Calculated properties

H-terminated Ge(111) (one H per surface Ge atom), etch step (*Ge)3GeH + Br(g) → (*Ge)3Ge• + HBr(g) (Br• taking H), in-plane cell area of 1.25 nm² | HSE06-D3(BJ)//r2SCAN+rVV10 (remark: not checked against measurements; without the halogen atom's spin-orbit coupling) | overall reaction energy (isolated reactants to isolated products): -0.80 eV | adsorbed product complex energy with respect to the isolated reactants: -1.11 eV
clean W(110) surface, band of the C-H stretch of CH3 bonded to Si and W (the lower in wavenumber of 2 such; 2 modes per cell) at the reacting site after the step SiMe3(NMe2) → SiMe3* + NMe2*, simulation cell of 1.1 nm² | rev-vdW-DF2 (remark: not checked against measurements; the product may have lower forms) | per-cell infrared absorption intensity for light polarized normal to the surface: 0.3 km/mol
zinc-blende GaP in F-43m, Mg on Ga's site next to a vacancy of Ga, in its lowest form at each charge | HSE (remark: the pair may not be bound; not checked against measurements) | relaxation volume in charge state -3 with the Fermi level at the valence band maximum: -6.6 Å^3 | charge-state -3 relaxation volume, Fermi level pinned to the conduction band edge: 3.1 Å^3 | minimum dE_f/dε over defect orientations for biaxial tensile strain in the (001) plane, q = -3, EF at the VBM: 11 meV/% | biaxial strain coefficient of the defect formation energy ((001) plane, tensile positive), highest value over all orientations, charge state -3, Fermi energy at the valence-band edge: 100 meV/% | lowest slope of formation energy vs. tensile strain among defect orientations, uniaxial stress along [110], charge -3, Fermi level at the valence band maximum: -4 meV/% | maximum strain derivative of the defect formation energy over orientations, uniaxial tension along [110], charge state -3, Fermi level at the VBM: 103 meV/%
bare Rh(111) surface, ordered monolayer of the carboxylic acid C9H18O2 (R-COOH → RCOO* + ½ H2, R = octyl), 2-molecule cell, 4.6 molecules/nm² | rev-vdW-DF2 (remark: this kind of calculation missed its lab check; such tilts were far too large) | average inclination of the tails to the substrate normal: 39.5 deg
the aqueous conversion of [Cd(C6H6O7)(H2O)3] (distorted octahedral, singlet, ligand bound by 1 alcohol OH and 2 carboxyl O, protonated at carboxyl O and coordinated alcohol O) to [Cd(C6H6O7)(H2O)5] (octahedral, singlet, ligand bound by 1 carboxyl O, protonated at alcohol O and carboxyl O), balanced by liquid water; ligand, in any protonation state: citrate | PBE0-D3(BJ)/SMD//B3LYP-D4 with no outer waters (remark: not checked against measurements) | change in standard Gibbs free energy at 25 °C: 20.2 kJ/mol
vacancy-compensated Cr-doped Hf0.5Zr0.5O2 in the antipolar Pbca structure, 12.5% Cr on cation sites, 3.12% V_O on O sites, fully relaxed Hf14Zr14Cr4O62 supercell, one special quasi-random structure | HSE06 on r2SCAN+rVV10 geometries (remark: not checked against measurements) | calculated electronic band gap (counting any defect levels): 4.21 eV
hexagonal lanthana, Hf–Y defect pair (HfLa–YLa), charge 0, spin 1/2, about C1 symmetry, nucleus: La with 7 O at 2.34 to 2.67 Å, 6.59 Å from the atom with the most spin | HSE (remark: the isotropic part lacks core polarization) | eigenvalue of the ¹³⁹La hyperfine interaction tensor with the smallest absolute value: 18.2 MHz | principal ¹³⁹La hyperfine coupling of second-largest magnitude: 19.3 MHz | principal ¹³⁹La hyperfine coupling of largest magnitude: 19.8 MHz
CuAu-I GaAlAs2, Br on As's site, an ordered alloy | DD-RSH-CAM | nearest-neighbour Br–Al distance, charge state -2: 2.38 Å | Br dopant offset from the lattice site at q = -2: 1.00 Å
gaseous Zn(MeCp), name: (methylcyclopentadienyl)zinc | binary-encounter-Bethe (BEB) theory on G0W0 levels//ωB97X-D3(BJ) (remark: not checked against measurements) | total electron-impact ionization cross section Q_ion(50 eV): 17.1 Å² | total electron-impact ionization cross section Q_ion(70 eV): 18.0 Å² | total electron-impact ionization cross section Q_ion(100 eV): 17.6 Å² | total electron-impact ionization cross section Q_ion(200 eV): 14.3 Å² | total electron-impact ionization cross section Q_ion(500 eV): 8.75 Å² | total electron-impact ionization cross section Q_ion(1000 eV): 5.45 Å²
single Ta atom adsorbed on V(110) | transition-state theory on RPBE with PBEsol's prefactor (remark: the same calculation in r2SCAN+rVV10 missed its lab check on barriers; the program warned about an electronic state; the slab's magnetism may be an artefact) | hopping rate per path in the easiest direction at 25 °C: 2.9e+08 s⁻¹ | hopping rate per path in the easiest direction at 100 °C: 1.5e+09 s⁻¹ | hopping rate per path in the easiest direction at 250 °C: 1e+10 s⁻¹ | hopping rate per path in the easiest direction at 400 °C: 3e+10 s⁻¹
a shorted capacitor of polar (Pca21) HfO2 (001) between Nb-ended NbN(111) electrodes, 8 cation planes thick, rock-salt NbN strained to fit the film, abrupt single-domain model, polarization counted from cubic fluorite | PBEsol on r2SCAN+rVV10 geometries (remark: the same calculation in r2SCAN+rVV10 missed its lab check; includes any change in the interface's bonding) | change in electron Schottky barrier height on polarization reversal (P away from minus toward the electrode): -0.81 eV
amorphous indium gallium zinc oxide with an atomic ratio of In:Ga:Zn = 3:1:1, O atom (bonded to 4 In; 3.57 Å from the defect) at an O vacancy with one H 2.2 Å away (charge -1; as H on metal; the missing O was bonded to 4 In; the metals nearest to the vacant site are In at 1.8 Å, In at 2.0 Å, In at 2.4 Å, In at 2.6 Å and In at 3.7 Å) | r²SCAN (remark: not checked against measurements; a learned potential made the glass; it may ionize in a larger cell; metals trap two of the electrons, and in HSE06 such forms are almost never as stable as charge +1; without the cell's charged background, about 0.2 eV higher per unit of positive charge; with the core hole its sign may differ) | initial-state chemical shift of the O 1s binding energy from its mean in the defect-free film: 0.28 eV | initial-state contribution to the O 1s binding energy shift, referenced to the same atom with no defect present: -0.14 eV
F-terminated m-HfO2(-111) (18.3 F nm⁻²), ligand transfer F* + SiFCl3 → Cl* + SiF2Cl2, which hands Cl to a top Hf atom (originally bonded to 5 F and 3 O), cell area 1.31 nm² | RPBE//r2SCAN+rVV10 (remark: not checked against measurements; other bonds change too; the product has a lower form; the starting site has a lower form; the surface is metastable, as it has a lower form) | overall reaction energy, separated reactants to separated products: 1.11 eV | energy to desorb the gaseous product: -0.18 eV
InGaZnO4 in the amorphous phase, H atom (neighbours Zn at 1.82 Å (which has 3 O), In at 1.88 Å (3 O); nearest O at 2.48 and 2.75 Å) at an O vacancy with one H 2.7 Å away (charge 0; as H on metal; the missing O was bonded to 1 In, 1 Ga and 1 Zn; the metals nearest to the vacant site are In at 2.0 Å, Zn at 2.1 Å, Zn at 2.3 Å, Zn at 3.1 Å and In at 3.2 Å) | HSE06 on r2SCAN geometries (remark: not checked against measurements; a learned potential made the glass; the structure isn't a minimum in HSE06; it may ionize in a larger cell; this form is never the stable one in HSE06) | ¹H isotropic hyperfine coupling constant: 159 MHz | ¹H hyperfine coupling tensor principal component (smallest in magnitude): 155 MHz | ¹H HFCC (intermediate-magnitude principal component): 157 MHz | principal value of A(¹H) with the largest magnitude: 163 MHz
(0001)-oriented β-Si3N4 with 6.0 OH and 6.0 NH surface species per nm², band of the Si-O stretch of OH bonded to Si (the higher in wavenumber of 2 such; one mode per cell), simulation cell of 1.5 nm² | GGA-PBEsol (remark: such values missed their lab check in r2SCAN+rVV10) | vibrational frequency in the harmonic approximation: 934 cm-1
CH3 on Mo(110) with 8.9 preadsorbed Cl atoms per nm², A = 1.12 nm² | r2SCAN+rVV10//rev-vdW-DF2 (remark: the same calculation in rev-vdW-DF2 missed its lab check on clean surfaces; the layer rearranges into a higher form than its reference, and a lower one may exist) | binding energy to the surface (negative if bound): -1.06 eV | ΔE_ads relative to the clean surface (positive = weaker adsorption): 1.59 eV
wurtzite GaN in P63mc, Mn on Ga's site next to S on N's site, charge +1, spin 2, about Cs symmetry, nucleus: Ga with 4 N at 1.94 to 1.96 Å, 3.29 Å from the atom with the most spin, mean of 2 alike | PBEsol on HSE06 geometries | N↑ − N↓ in the atom's Voronoi cell: 0.011 electrons
O interstitial near the m-HfO2(001)/a-SiO2 interface, 0.3 Å into the monoclinic HfO2 from interface 2, bonded to 2 O at charge +2, bonded to 2 Hf + 1 Si at charge -2 | r²SCAN (remark: one site in one model; the defect moves or rebonds away from this site; its depth differs with its charge; the same calculation in HSE06 missed its lab check) | effective correlation energy U_eff at charge state +1: 1.32 eV | effective correlation energy U_eff at charge state 0: 0.73 eV
ordered Hf0.5Zr0.5O2 in Pc, No. 7, Al–N defect pair (AlHf–NO), polar orthorhombic phase, Hf and Zr in alternate (001) planes, charge -1, spin 1/2, on the O site with 2 Hf and 1 Zr at a mean 2.11 Å, about C1 symmetry, nucleus: O with 2 Hf at 2.02 to 2.16 Å and 1 Zr at 2.16 Å, 2.69 Å from the atom with the most spin | HSE (remark: this charge is never the stable one) | ¹⁷O isotropic hyperfine coupling constant: -15.2 MHz | anisotropic ¹⁷O hyperfine coupling constant b (A∥ = a + 2b): -7.21 MHz | CQ(¹⁷O): 1.57 MHz | electric field gradient asymmetry parameter: 0.55 | N↑ − N↓ in the atom's Voronoi cell: 0.042 electrons | l = 0 projected spin population in the atom's PAW sphere: 0.002 electrons
N vacancy plus F close to the interface between Si3N4 and a polar face of GaN, a-Si3N4/GaN(0001) Ga-face, interface 1, 1.2 Å into the a-Si3N4 | HISS (remark: one site in one model; not checked against measurements) | passivation energy referenced to molecular F2 (negative = exothermic, EF at mid-gap of GaN): -5.07 eV | passivation ΔE (exothermic negative) for reaction with HF giving off 1/2 H2, Fermi level at gap center of GaN: -2.03 eV
wurtzite ZnO in P63mc, Mn on Zn's site, charge +1, 4 unpaired electrons, no free-carrier scattering, 1e20 defects/cm³ | HSE06 (partly with r2SCAN force constants) + T-matrix and Boltzmann transport (remark: the same calculation in r2SCAN missed its lab check on dopants that give free carriers; leaves out scattering by the defect's spin or reorientation; from a small supercell, whose images affect the defect strongly; the longest shear waves are probably too slow) | average phonon-defect scattering rate at 0.5 THz due to the mass difference only: 0.00028 ns⁻¹ | average phonon-defect scattering rate at 1 THz due to the mass difference only: 0.0042 ns⁻¹
clean Ir(111) surface, band of the C-C stretch of CH3 bonded to C (2 modes per cell) at the reacting site before the step ZnEt* → Zn* + Et* (earlier: ZnEt2 dissociates at its bond to Et), simulation cell of 1.0 nm² | r2SCAN+rVV10 | avg. bond length (stretching bonds): 1.519 Å
H3PO4-mediated Ge–O bond scission in the GeO2 model cluster GeCl(OH)2-OGeH3 in water, microsolvated by 3 extra waters, 1 mol/L etchant, associative route | r2SCAN-D4/SMD//B3LYP-D4 (remark: this method missed its lab check) | free energy of the product complex with respect to the isolated reactants at 25 °C: 15.3 kJ/mol
V_N near the SiO2/GaN interface on the polar faces of GaN, d = 1.3 Å into GaN, interface 1: Ga-polar GaN(0001)/SiO2 | TASK (remark: one site in one model; a metastable level in HSE06; the defect moves or rebonds away from this site; includes a wider rearrangement of the stack; a lower state of another sort isn't counted; its rebonding leaves an atom further out short of a bond; the same calculation in HSE06 missed its lab check) | ε(+3/+2) − E_VBM, GaN: 1.44 eV
amorphous indium gallium zinc oxide with an atomic ratio of In:Ga:Zn = 4:1:1, Zn atom (bonded to 4 O at 1.97 to 2.10 Å), quenched sample no. 6, free of defects | r2SCAN with semicore states (remark: such values missed their lab check; a learned potential made the glass) | ⁶⁷Zn quadrupole coupling constant (C_Q): 21.0 MHz
OH-terminated α-cristobalite SiO2(101) with 4.9 OH nm⁻² as single silanols, reaction O-Si(SiCl3)(OH)2* + H2O → O-Si(OH)3* + SiHCl3 (co-reactant's ligand exchange; following O-H* + Si2Cl6 → O-Si(SiCl3)Cl2* + HCl and then O-Si(SiCl3)Cl2* + H2O → O-Si(SiCl3)Cl(OH)* + HCl and then O-Si(SiCl3)Cl(OH)* + H2O → O-Si(SiCl3)(OH)2* + HCl; the grafted Si is bonded to one O of the surface; SiCl3 = trichlorosilyl), simulation cell of area 1.63 nm² | transition-state theory on r2SCAN+rVV10 (remark: this method missed its lab check on barriers; a higher saddle may lie on the way) | log_10 r for barrier crossing from the gas phase (r in s⁻¹ per unoccupied site, p = 1 Torr, T = 100 °C): -3.9 | log_10 r for barrier crossing from the gas phase (r in s⁻¹ per unoccupied site, p = 1 Torr, T = 200 °C): -2.8 | log_10 r for barrier crossing from the gas phase (r in s⁻¹ per unoccupied site, p = 1 Torr, T = 300 °C): -2.1 | log_10 r for barrier crossing from the gas phase (r in s⁻¹ per unoccupied site, p = 1 Torr, T = 400 °C): -1.7 | base-10 logarithm of the forward reaction rate constant (s⁻¹) from the adsorbed complex at 100 °C: -3.2 | base-10 logarithm of the forward reaction rate constant (s⁻¹) from the adsorbed complex at 200 °C: -0.1
As2Se3 glass, one HF molecule | transition-state theory on r2SCAN on r2SCAN+rVV10 geometries (remark: not checked against measurements; a learned potential made the glass; may hold only below about 10^3 Pa; uncertain by an order of magnitude or more; a real film may be far more permeable; in some cells a lower path may be missing, or the gas only turns or shifts at the saddle) | log10 of the permeability coefficient in mol/(m·s·Pa) at infinite dilution and 25 °C, median over 5 simulation cells: -21.4
breaking of the Si-N bond by OH⁻(aq) in SiN_x modeled as the cluster SiF3-NHSiH3, microsolvated by 4 extra waters, 1 mol/L etchant, associative route | ωB97M-V/SMD//B3LYP-D4 (remark: this method missed its lab check; the vibrations don't confirm a saddle) | TS1 electronic energy relative to infinitely separated reactants (Si-O bond forming, H transferring): -32.5 kJ/mol
amorphous indium gallium zinc oxide with an atomic ratio of In:Ga:Zn = 5:1:3, O atom (bonded to 2 In and 2 Zn; 2.54 Å from the defect) at interstitial H (charge +1; as a hydroxyl; nearest metals Zn at 2.4 Å, Zn at 2.5 Å, Zn at 2.5 Å, In at 2.6 Å and In at 2.7 Å) | r²SCAN (remark: such values missed their lab check; a learned potential made the glass; the structure isn't a minimum in HSE06; includes a lasting rearrangement of the glass) | NQCC C_Q for ¹⁷O: 2.70 MHz | quadrupolar asymmetry parameter ηQ: 0.41
α-AlF3(01-12), five-coordinated site, ligand transfer F* + AlCl(CH3)2 → CH3* + AlFCl(CH3), which hands CH3 to a top Al atom (originally bonded to 5 F), cell area 1.92 nm² | RPBE//r2SCAN+rVV10 (remark: not checked against measurements) | energy of the most strongly bound state found relative to the separated reactants: -0.52 eV | ΔE_rxn from the most strongly bound state found to the separated products: 1.46 eV
Si(100)-(2×1), with one H on each dimer atom, reaction Si-H* + In(acac)3 → Si-In(acac)2* + Hacac (ligand exchange on a hydrogen-ended surface), 1.18 nm² cell | r2SCAN+rVV10 (remark: crowded by its periodic images) | outward dipole change Δμ per cell (TS − initial surface): 0.71 e Å | transition-state Hirshfeld charge of the reacting silicon atom: 0.02 e | transition-state Hirshfeld charge of the reacting hydrogen atom: 0.00 e | transition-state Hirshfeld charge of the reacting indium atom: 0.60 e
the reaction Al(CH3)Cl* → Al(CH3)* + Cl* on Al-terminated Ni2Al3(10-11) | harmonic transition-state theory on rev-vdW-DF2 (remark: this method missed its lab check on barriers) | lg(k_fwd/s⁻¹) at 200 °C: 12.2 | lg(k_fwd/s⁻¹) at 300 °C: 12.3 | lg(k_fwd/s⁻¹) at 400 °C: 12.3 | log10 kb (s⁻¹ per site, unit coverages) at 300 °C: 8.0